Simulation summary

[DFT-r2SCAN] SnIn2TeO8 (Cmmm, orthorhombic): energy above hull = 49 meV/atom, cohesive energy = 4.36 eV/atom, density = 6.75 g/cm³, formation energy with spin-orbit coupling = -1.595 eV/atom